Computed values

Formula	Space group	Theory	Lowest zone-center optical phonon frequency (negative if imaginary) [cm-1]
ZrPdGe₂	P4/nmm	MACE-MPA-0 (machine-learned potential)	84.71
Mg₆Pt₂Ag	P3̄m1	HSE06 hybrid DFT	37.20
InGeP	Cm	r2SCAN meta-GGA	40.41
alpha-strontium disilicide	-	PET-OMAD-S (machine-learned potential)	63.04